crystal  symmetry  theory  remark  formation energy [eV per atom]
BaSnBi2  Cmcm  PET-MAD-S 1.6 (machine-learned potential)  -  -0.46
Ga3As2Sb  P31m  DFT-r2SCAN  -  -0.34
RuTi4Al5  P4/mmm  DFT-HSE06  -  -0.52
Mg2LaSi2  P4/mmm  DFT-PBEsol  -  -0.51
Mg2ZrCu  I4/mmm  RPA@r2SCAN  -  -0.08
Zr3TaSn2  P-3m1  revTPSS  doubtful: it includes the strain energy of another functional's geometry  -0.44
Nb2Ir2In  P4/mbm  BEEF-vdW  -  -0.37
NaRuS2  P-3m1  DFT-HSE06  -  -0.70